Computed values

- LaScNiO4 (I4mm, #107): LAK (remark: doubtful: it includes the strain energy of another functional's geometry) E_f -2.80 eV atom⁻¹
- In5P2AsBi2 (Cm, #8): r²SCAN cell volume per atom 30.9 Å3/atom
- VCoSi (Amm2, #38), +3% biaxial strain in the (001) plane, other dimensions held: PET-MAD-S 1.6 (machine-learned potential) E(ε) − E(0) 30.51 meV/atom, mean in-plane stress σ∥ (positive = tensile) 13.16 GPa
- phosgenite-type Pb2CO3Br2, at 5 GPa: r²SCAN directionally averaged hole effective mass (harmonic mean) 0.718 m0
- GePb2C2 (R3m, #160), at 1.5 GPa: GGA-PBE theoretical energy gap 0.00 eV
- SnSiO4 (Pmma, #51): GGA-PBE (remark: doubtful) directionally averaged hole effective mass (harmonic mean) 1.560 m0
- HgZnGaSb2 (P2/m, #10), at 4 GPa: PBE+D3(BJ) DOS near EF (about ±0.2 eV) 0.394 states/eV per atom
- Y2GeSiO7 (Pm): SevenNet-0 (machine-learned potential) cell volume per atom 13.8 Å3/atom